First-principles data

CaCl2 (space group Fm-3m) by hybrid DFT (HSE06) => calculated band gap Eg 6.3 eV [lab value: CaCl2 (Pnnm): band gap = 10.5 eV (single crystal, XPS and quantum yield)]